| formula | symmetry | case | method | remark | result |
|---|---|---|---|---|---|
| Y2Sc4O9 (yttrium scandium oxide) | No. 8 | S dopant on an O site (S_{O}) (site 7 of 9), 5.56% S substitution | PBEsol | - | calculated maximum bandgap in the neighbourhood of the Fermi energy 3.136 eV; calculated HOMO-LUMO gap 3.136 eV |
| FeN4 | P-1 | - | r2SCAN | - | average DOS within approximately ±0.4 eV of the Fermi level 0.231 states/eV per atom; largest single-site spin moment (m_max) 0.002 Bohr magnetons |
| BaLa2S4 (barium lanthanum sulfide) | No. 122 | Cl dopant on a S site (Cl_{S}), substituted fraction x = 1/16 | optB88-vdW | doubtful: it includes the strain energy of another functional's geometry | ΔE_sub 0.5 eV |
| palmierite-type strontium orthovanadate | - | Al dopant on a vanadium site (Al_{V}), 12.5% Al substitution | r2SCAN+D3(BJ)-ATM | doubtful: the cell's symmetry or starting geometry may have kept it from a lower structure | largest single-site spin moment (m_max) 0.417 Bohr magnetons |